DFT results

A neutral Sn-on-Bi antisite defect (Sn_Bi) (site 2 of 4) in a sheet of ordered Sn0.5Ge0.5Bi2Se2Te2 (28-atom cell) was studied in DFT-LDA (remark: doubtful), where its E_vac − EF equals 5.4 eV. The (010) surface of FeCoAs2 in Pmn21 (15.6 Å film) was studied in DFT (PBEsol) (remark: doubtful), where its mean distance to the closest neighbouring atom equals 2.305 Å, its slab thickness d between the centres of the outermost atoms equals 15.02 Å and its shortest interatomic distance equals 2.286 Å.